First-principles data

crystal & symmetry & case & functional & remark & highest phonon wavenumber at q = 0 (without LO–TO splitting) [cm⁻¹] \\
\hline
GaIn₃PSb₃ & Pmm2, #25 & (001) biaxial strain, ε = +0.75% & DFT-PBEsol & without LO-TO splitting & 273 \\
GaAlN₂ (gallium aluminum nitride) & P3m1, #156 & -2.4% (0001) biaxial strain, out-of-plane dimension fixed & PET-OMAD-S (machine-learned potential) & without LO-TO splitting & 728 \\